Calculated properties

Ta$_{2}$RhS$_{6}$ in C2/m by rev-vdW-DF2 -> enthalpy of formation -0.91 eV/atom
LuCo4P3 in P4/mmm by DFT-PBE -> ρ 8.30 g/cm3, E$_{coh}$ 5.17 eV/atom, Fermi-level density of states 0.65 per eV per atom
NiCs$_{2}$O$_{2}$ in I4/mmm by DFT-r2SCAN -> bulk elastic modulus 26 GPa
HfLaSbO$_{6}$ in P312 by DFT-r2SCAN -> volume 14.4 Å^3/atom
VNbLiF$_{6}$ in P4$_{2}$nm by DFT-r2SCAN -> volume 12.2 Å^3/atom
KLiO in P4/nmm by DFT-r2SCAN -> enthalpy of formation -1.56 eV/atom
UBaSb$_{2}$N in P4/nmm by DFT-r2SCAN -> volume 27.1 Å^3/atom
CsAs in C2221 by DFT-r2SCAN -> ρ 4.32 g/cm3, E$_{coh}$ 2.29 eV/atom
CoFe$_{2}$Lu in R-3m by DFT-r2SCAN -> maximum on-site magnetic moment 2.70 μ_B, magnetization 1.18 T, absolute DOS spin polarization at E$_{F}$ 29 %, lowest energy among non-FM spin configurations, referenced to FM 103 meV per magnetic atom
AlTi$_{2}$ScGe in I4/mmm by DFT-PBE -> ρ 4.51 g/cm3, E$_{coh}$ 4.96 eV/atom, Fermi-level density of states 0.69 per eV per atom
CuBS2 in I-42d by DFT-PBEsol -> volume 13.8 Å^3/atom
TcOF2 in Cc by r2SCAN+rVV10 -> volume 12.4 Å^3/atom
MnThB$_{4}$ in Pbam by DFT-r2SCAN -> magnetization M 0.00 μB/atom
Fe$_{3}$Nb$_{2}$Si in P6$_{3}$/mmc by DFT-r2SCAN -> volume 13.4 Å^3/atom
LaRbSe$_{2}$ in R-3m by DFT-HSE06 -> computed E$_{g}$ (direct) 3.43 eV, ρ 4.63 g/cm3, E$_{hull}$ (compound itself excluded from the hull) -147 meV per atom
Sn$_{3}$Pt$_{2}$PdLu$_{3}$ in P-62m by DFT-r2SCAN -> volume 20.8 Å^3/atom
FeSi-type OsSi in P213 by r2SCAN+rVV10 -> rigidity modulus 90 GPa, E 239 GPa
EuYO$_{4}$H$_{2}$ in P2$_{1}$/m by r2SCAN+rVV10 -> volume 11.3 Å^3/atom
V$_{2}$O$_{4}$H in P2$_{1}$/m by r2SCAN+U -> magnetization M 0.43 μB/atom
CsCrCl3 in I4/mcm by r2SCAN+U+rVV10 -> ρ 3.73 g/cm3, E$_{hull}$ (compound itself excluded from the hull) 6 meV per atom
MnFeF6 in C2/c by r2SCANh -> enthalpy of formation -2.82 eV/atom
CoNaGeO$_{4}$ in Imma by DFT-r2SCAN -> volume 10.3 Å^3/atom
Al$_{2}$CuFe in I4/mmm by DFT-r2SCAN -> ρ 5.63 g/cm3, E$_{coh}$ 4.14 eV/atom, Fermi-level density of states 0.322 per eV per atom
BeCrTi$_{4}$Te$_{2}$ in I4/mcm by DFT-r2SCAN -> volume 16.6 Å^3/atom